- Ba2CaTi3O9 (space group Amm2), -1.5% biaxial strain in the (001) plane: PBEsol CBM effective mass 0.74 m_e
- LuNi2B2C (space group I4/mmm), +0.5% biaxial strain in the (110) plane: PBE mean atomic volume 10.7 Å3/atom
- tetragonal Mo₄Ag (space group I4/mmm): SevenNet-l3i5 (machine-learned potential) formation energy 0.26 eV/atom
- CrW2CN2 (space group Amm2): PBEsol average DOS within approximately ±0.2 eV of the Fermi level 0.468 states/eV per atom
- Ta2Nb3C5 (space group R-3m), on the lattice of Ta2Nb3N5: r2SCAN mean nearest-neighbour distance 2.199 Å, average nearest-neighbor distance at the 6-coordinate C site 2.203 Å
- NaCrZn3Si (space group C2/m): PBE maximum spin magnetic moment on a single atom 3.010 Bohr magnetons
- zincblende scandium mononitride (space group F4̄3m): r2SCAN+rVV10 transverse wave speed cT in a polycrystalline solid 3.713 km s⁻¹, Debye temperature (elastic) 510.6 K [lab value: ScN (Fm-3m): Debye temperature = 721 K]
- monoclinic InGaPSb (space group Pm), -1.5% [100] uniaxial strain: PBEsol length of lattice vector a 5.901 Å, lattice parameter b 4.241 Å, unit-cell edge length c 8.525 Å, density 5.250 g/cm³, mean nearest-neighbour distance 2.502 Å, shortest bond length from Sb to its first coordination sphere 2.596 Å
- hexagonal NbMo₃Se₈ (space group P6̄m2): PBE (remark: doubtful: it includes the strain energy of another functional's geometry) formation energy -0.71 eV/atom
- rhombohedral Mg₅S₂Se₂Te (space group R3m): PBE formation energy -1.21 eV/atom
- tetragonal yttrium niobate (YNbO₄) (space group P4/nbm): r2SCAN highest zone-center phonon frequency of the computed cell 849.8 cm-1
- Hf₂ZrSe₆, two-dimensional crystal: PBE computed direct gap Eg,dir 0.540 eV
- monoclinic GaB₄P₅ (space group Cm), +2.4% biaxial strain in (001), no Poisson relaxation: LAK CBM effective mass 0.32 m_e
- monoclinic ordered WS₁.₂₅Se₀.₇₅ (space group Pm), Pm-ordered, unlike-pair fraction 25%: PBE+D3(BJ) computed band gap Eg 0.82 eV
- trigonal ordered W₀.₅Mo₀.₅Al₅ (space group P312): PET-MAD-S 1.6 (machine-learned potential) mean atomic volume 15.1 Å3/atom
- cubic AgMnSi (space group F4̄3m): PBE magnetization M 1.34 μB/atom